Calculated properties

The etch step (*Si)2(*SiH)Si(NH2) + HF(g) + H2O(g) → (*Si)(*SiH)SiF(NH2) + *SiH + H2O(g) (HF breaking the Si-Si back bond, with H2O as the proton's relay) on Si(100)-(2×1) surface with one NH2 and one H per dimer (all NH2 on the same side of the dimer row) (supercell cross-section 1.18 nm²) was studied in transition-state theory on HSE06-D3(BJ)//r²SCAN+rVV10 (remark: r2SCAN+rVV10 missed its lab check on barriers), where its base-10 logarithm of the first-order rate constant in s⁻¹ for reaction of the adsorbed reactant at 25 °C equals -22.7, its base-10 logarithm of the first-order rate constant in s⁻¹ for reaction of the adsorbed reactant at 250 °C equals -7.8 and its base-10 logarithm of the first-order rate constant in s⁻¹ for reaction of the adsorbed reactant at 600 °C equals 0.2.
Within transition-state theory on rev-vdW-DF2//r²SCAN+rVV10, the reaction O-SiMe3* + H2O → O-H* + SiMe3(OH) (inhibitor's displacement; following O-H* + SiMe3(NMe2) → O-SiMe3* + HNMe2; the grafted Si is bonded to one O of the surface) on α-cristobalite SiO2(101) with single silanols (one OH per surface Si) at 4.9 per nm² (periodic surface cell, 1.63 nm²) (remark: not checked against measurements) is found to have a log₁₀ of the first-order rate constant for reaction from the adsorbed state, in s⁻¹, at 300 °C of -2.2 and a log₁₀ of the first-order rate constant for reaction from the adsorbed state, in s⁻¹, at 400 °C of -0.2.
The reaction F* + H* → HF(g) (recombinative desorption) at two bonded surface atoms (Si-F and Ge-H) on otherwise passivated Si(110):H surface (slab area 1.25 nm² per cell) was studied in transition-state theory on HSE06-D3(BJ)//r²SCAN+rVV10 with a CCSD(T) cluster correction (remark: r2SCAN+rVV10 missed its lab check on barriers; the products lie above the transition state), where its decimal log of the per-second rate constant for surmounting the reaction barrier at 400 °C equals -8.8, its decimal log of the per-second rate constant for surmounting the reaction barrier at 600 °C equals -3.7, its decimal log of the per-second rate constant for surmounting the reaction barrier at 800 °C equals -0.5 and its decimal log of the per-second rate constant for surmounting the reaction barrier at 1000 °C equals 1.7.